Computed values

hexagonal Ti4AlInN2 (titanium aluminum indium nitride) in P-6m2 (superlattice period 1 + 1) was studied in LDA, where its calculated energy band gap equals 0.0 eV.
Within PET-OMat-S (machine-learned potential), orthorhombic MgZnSe2 (magnesium zinc selenide) in Pmc21 (superlattice period 3 + 3) is found to have a ΔE_f of -1.0 eV/atom.